Calculated properties

We ran r2SCAN with HSE06 band edges on a Ba vacancy in BaHfN2 (space group P4/nmm) (remark: further charges may be stable) and found that its N_unpaired (q = -1) is 1 and its N_unpaired (q = -2) is 0.00.